Calculated properties

[r²SCAN] ZnSc₂La (space group P4/mmm, #123): lattice constant a = 3.377 Å, lattice constant c = 8.681 Å, density = 4.934 g/cm³, mean distance to the nearest neighbour = 3.011 Å
[r²SCAN] PtNi (space group R-3m, #166): lattice constant a = 2.700 Å, lattice constant c = 12.71 Å, density = 15.75 g/cm³, mean distance to the nearest neighbour = 2.631 Å, shortest distance from Ni to its first shell of neighbours = 2.631 Å, longest distance from Ni to its first shell of neighbours = 2.700 Å
[r²SCAN] Pb₃SnCGe₃ (space group P3m1, #156): lattice constant a = 4.238 Å, lattice constant c = 14.16 Å, density = 7.312 g/cm³, mean distance to the nearest neighbour = 2.562 Å
[r²SCAN] CoFeGe₄ (space group Cmmm, #65): lattice constant a = 8.110 Å, lattice constant b = 8.129 Å, lattice constant c = 3.021 Å, density = 6.759 g/cm³, mean distance to the nearest neighbour = 2.295 Å, mean distance from Fe to its 6 nearest neighbours = 2.308 Å
[r²SCAN] wurtzite indium arsenide, +1.6% uniaxial strain along [0001]: lattice constant a = 4.297 Å, lattice constant c = 7.196 Å, density = 5.477 g/cm³, mean distance to the nearest neighbour = 2.647 Å, shortest distance from As to its first shell of neighbours = 2.647 Å, longest distance from As to its first shell of neighbours = 2.674 Å; vs lab value: unstrained InAs (F-43m): density = 5.66 g/cm³ (given as specific gravity); unstrained InAs (wurtzite, P63mc): a = 4.274 Å
[HSE] HgZn3S2Se2 (space group Cmm2): lattice constant a = 8.020 Å, lattice constant b = 8.052 Å, lattice constant c = 5.682 Å, density = 5.601 g/cm³, mean distance to the nearest neighbour = 2.420 Å, mean distance from Zn to its 4 nearest neighbours = 2.423 Å
[r²SCAN] AlIn₃Sb₃As (space group Cm, #8), -0.5% uniaxial strain along [100]: lattice constant a = 8.916 Å, lattice constant b = 8.981 Å, lattice constant c = 7.737 Å, density = 5.306 g/cm³, mean distance to the nearest neighbour = 2.627 Å, shortest distance from As to its first shell of neighbours = 2.483 Å
[r²SCAN] MoWGeSi₃ (space group Amm2, #38): lattice constant a = 4.579 Å, lattice constant b = 4.576 Å, lattice constant c = 7.901 Å, density = 8.761 g/cm³, mean distance to the nearest neighbour = 2.601 Å
[r²SCAN] gallium(III) oxide (space group Pbcn, #60), +2% biaxial strain in the (100) plane: lattice constant a = 7.210 Å, lattice constant b = 5.096 Å, lattice constant c = 5.213 Å, density = 6.500 g/cm³, mean distance to the nearest neighbour = 1.955 Å, shortest distance from O to its first shell of neighbours = 1.949 Å; vs lab value: unstrained Ga2O3 (alpha, R-3c): density = 6.44 g/cm³
[r²SCAN] AlNi₅ (space group Cmmm, #65), -1.5% uniaxial strain along [001]: lattice constant a = 3.544 Å, lattice constant b = 10.57 Å, lattice constant c = 3.451 Å, density = 8.233 g/cm³, mean distance to the nearest neighbour = 2.453 Å, shortest distance from Ni to its first shell of neighbours = 2.443 Å
[HSE] CdCu₂SiSeTe₃ (space group Cm, #8), -2% uniaxial strain along [100]: lattice constant a = 8.377 Å, lattice constant b = 8.606 Å, lattice constant c = 7.192 Å, density = 5.691 g/cm³, mean distance to the nearest neighbour = 2.475 Å, shortest distance from Se to its first shell of neighbours = 2.315 Å
[r²SCAN] InPdCa₂ (space group Cmmm, #65): lattice constant a = 5.077 Å, lattice constant b = 5.084 Å, lattice constant c = 7.679 Å, density = 5.049 g/cm³, mean distance to the nearest neighbour = 3.124 Å, mean distance from Pd to its 8 nearest neighbours = 3.063 Å
[HSE] SrBaAsI (space group R3m, #160), +1.6% biaxial strain in the (11-20) plane: lattice constant a = 4.771 Å, lattice constant c = 24.72 Å, density = 4.419 g/cm³, mean distance to the nearest neighbour = 3.273 Å, shortest distance from I to its first shell of neighbours = 3.606 Å, longest distance from I to its first shell of neighbours = 3.795 Å
[HSE] HgMgSe2 (space group Pmc21), +2.4% biaxial strain in the (001) plane: lattice constant a = 4.412 Å, lattice constant b = 7.567 Å, lattice constant c = 6.867 Å, density = 5.546 g/cm³, mean distance to the nearest neighbour = 2.621 Å, shortest distance from Hg to its first shell of neighbours = 2.686 Å
[r²SCAN] Ga₂In₂N₃Sb (space group R3m, #160), at 4 GPa: lattice constant a = 3.329 Å, lattice constant c = 41.98 Å, density = 6.588 g/cm³, mean distance to the nearest neighbour = 2.110 Å, shortest distance from Ga to its first shell of neighbours = 1.934 Å, longest distance from Ga to its first shell of neighbours = 2.020 Å
[r²SCAN+D3(BJ)] platinum disulfide (space group P6₃mc, #186), +0.8% biaxial strain in the (0001) plane: lattice constant a = 3.565 Å, lattice constant c = 10.50 Å, density = 7.449 g/cm³, mean distance to the nearest neighbour = 2.391 Å, shortest distance from S to its first shell of neighbours = 2.390 Å, longest distance from S to its first shell of neighbours = 2.393 Å; vs lab value: unstrained PtS2 (hexagonal, P-3m1): density = 7.66 g/cm³ (powder)
[r²SCAN] MoPt2Au2 (space group P-3m1): lattice constant a = 2.811 Å, lattice constant c = 11.87 Å, density = 18.00 g/cm³, mean distance to the nearest neighbour = 2.758 Å, shortest distance from Au to its first shell of neighbours = 2.811 Å, longest distance from Au to its first shell of neighbours = 3.034 Å
[r²SCAN] Sn₇S₂Se₂Te₃ (space group C2/m, #12): lattice constant a = 19.14 Å, lattice constant b = 4.307 Å, lattice constant c = 10.49 Å, density = 5.931 g/cm³, mean distance to the nearest neighbour = 2.942 Å, β of the conventional cell = 111.5 °
[r²SCAN] Ga₃NiLa (space group I-4m2, #119): lattice constant a = 4.229 Å, lattice constant c = 10.40 Å, density = 7.263 g/cm³, mean distance to the nearest neighbour = 2.644 Å
[r²SCAN] Ni₈V₃Nb (space group Immm, #71), +1% biaxial strain in the (001) plane: lattice constant a = 4.326 Å, lattice constant b = 7.738 Å, lattice constant c = 8.522 Å, density = 8.327 g/cm³, mean distance to the nearest neighbour = 2.443 Å, shortest distance from Nb to its first shell of neighbours = 2.512 Å
[r²SCAN] Al3PAsSb (space group P3m1): lattice constant a = 4.082 Å, lattice constant c = 20.07 Å, density = 3.540 g/cm³, mean distance to the nearest neighbour = 2.461 Å
[r²SCAN] InGa2N2As (space group P3m1), at 5 GPa: lattice constant a = 3.516 Å, lattice constant c = 8.746 Å, density = 6.335 g/cm³, mean distance to the nearest neighbour = 2.021 Å, shortest distance from As to its first shell of neighbours = 2.309 Å, longest distance from As to its first shell of neighbours = 2.579 Å
[HSE] CdPb₆Se₇ (space group I4/mmm, #139): lattice constant a = 4.342 Å, lattice constant c = 42.59 Å, density = 7.892 g/cm³, mean distance to the nearest neighbour = 2.921 Å, shortest distance from Cd to its first shell of neighbours = 2.758 Å, longest distance from Cd to its first shell of neighbours = 3.071 Å
[r²SCAN] GaBNP (space group P3m1, #156), at 2 GPa: lattice constant a = 3.176 Å, lattice constant c = 5.342 Å, density = 4.465 g/cm³, mean distance to the nearest neighbour = 1.774 Å, shortest distance from N to its first shell of neighbours = 1.581 Å, longest distance from N to its first shell of neighbours = 1.581 Å